With MACE-MPA-0 (machine-learned potential), we obtain for a (110)-oriented surface of LaCoPdSb₂ [No. 129] (t_film = 6.8 Å) a surface formation energy of 0.83 J/m². Calculations on Ge substituting for C (next to 6 Ti) in HfTiGaC [P-3m1] (1 in 8) with rev-vdW-DF2 yield a density of electronic states g(E) within roughly 0.4 eV on either side of the Fermi level of 0.398 states/eV per atom. Calculations on the (100) surface of Sn2SiGe2 [C2/m] (9.4 Å film) with TM yield a vacuum work function of 4.18 eV. With PET-OMAD-S (machine-learned potential), we obtain for Sc_Ca in ordered Sr₀.₅Ca₀.₅Si₂ [No. 164] (on 1 of 4 sublattice sites) a substitution energy of 0.37 eV.